Calculated properties

## Al/Cu-terminated η2-CuAl(001) slab (axes b < c < a) with adsorbed CHC, lateral cell area: 1.23 nm²
rev-vdW-DF2 results
remark: not checked against measurements; the surface itself rearranges; at best metastable in rev-vdW-DF2; may be far too high, as forms that rebuild the surface were set aside
average formation energy per adsorbate at a coverage of 12.2 nm⁻², relative to gas-phase CH4 and H2: 4.13 eV